## Nb2Mo2AlC3 [P63/mmc]
WC results
density of states within about 0.4 eV of the Fermi level: 0.473 states/eV per atom

## TiRh$_{2}$Al [#139]
mBEEF results
density of states within about 0.4 eV of the Fermi level: 0.361 states/eV per atom

## B2 RuAl [Pm-3m], Bi substituting for Al, 1 in 16
r2SCAN+SOC results
density of states within about 0.4 eV of the Fermi level: 0.693 states/eV per atom

## Ca$_{2}$Zn$_{3}$In [#8], mercury substitutional on indium, substitution level 1/4
BEEF-vdW results
density of states within about 0.4 eV of the Fermi level: 0.511 states/eV per atom